{"compound": "NaAgGaAlO₄", "space_group": "#82", "method": "CAM-B3LYP", "remark": "doubtful: the cell and its end members may not have kept one structure", "ΔE_mix vs. I-4 Ag₂GaAlO₄ and I-4 Na₂GaAlO₄ [meV per atom]": -1.502}